At the RPBE//rev-vdW-DF2 level, the transfer of one hydrogen atom from CH₃CH₂OH* to the surface, leaving CH₃CH₂O*, on Ru(0001) initially covered with 1.9 EtCp groups/nm² (in-plane cell area 1.59 nm²) (remark: not checked against measurements) shows a ΔE of reaction with adsorbates at infinite separation of -0.88 eV.
At the rev-vdW-DF2 level, CH₃CCHC(C)O* → CH₃CCHCC* + O* on Mo(321) (remark: not checked against measurements) shows a ΔE of reaction with adsorbates at infinite separation of -1.52 eV.
At the optB88-vdW//rev-vdW-DF2 level, CH₃NHCH* → CH₃NHC* + H* on Ir(111) (remark: not checked against measurements) shows a ΔE of reaction with adsorbates at infinite separation of -0.22 eV.
At the RPBE//r2SCAN+rVV10 level, the reaction O-SiMe3* + OH → O-SiMe2(CH2)* + H2O (hydrogen abstraction by a radical; following O-H* + SiMe3(NMe2) → O-SiMe3* + HNMe2; the grafted Si is bonded to one O of the surface) on α-cristobalite SiO₂(101) terminated by 4.9 non-geminal single silanol groups per nm² (A = 1.63 nm² per surface cell) (remark: not checked against measurements) shows an E(separated products) − E(separated reactants) of -0.82 eV, an E_rxn with the gaseous product still adsorbed, relative to the separated reactants of -0.82 eV and a desorption energy of the gaseous product of 0.00 eV.
According to optB88-vdW//rev-vdW-DF2, CH₂OH(ads) → CH₂(ads) + OH(ads) on CoSi₂(111) with Si termination (remark: not checked against measurements) has a ΔE of reaction with adsorbates at infinite separation of -1.06 eV.
According to rev-vdW-DF2, the reaction cyclo[CCCH2CHCHCCH2CH]* → cyclo[CCCH2CHCHCCHCH]* + H* on Rh(111) (remark: not checked against measurements) has a ΔE of reaction with adsorbates at infinite separation of -0.29 eV.
At the rev-vdW-DF2 on r2SCAN+rVV10 geometries level, the reaction Si-Si + HF → Si-F + H-Si of one molecule with one Si-Si bond in hydrogenated a-SiC containing 42 atom % H (Si₄₀C₄₄H₆₀ supercell) (for cleavage of one typical 2.4 Å bond between the Si under attack (bound to 1 H, 1 C, 2 Si) and the departing Si (bound to 3 C, 1 Si, at 89°, 111° and 119° to that bond)) (remark: the same calculation in r2SCAN+rVV10 missed its lab check on reaction energies; the glass is a bond-switching model) shows an energy of reaction from the separated gas molecule and glass, negative when energetically favored of -0.12 eV.
At the RPBE//rev-vdW-DF2 level, the reaction N2H4* + Cl* → NH2NH* + HCl* on W(110) (remark: not checked against measurements) shows a ΔE of reaction with adsorbates at infinite separation of 0.96 eV.